DFT results

BaHSI (P6<sub>3</sub>mc) / PBEsol / static permittivity 7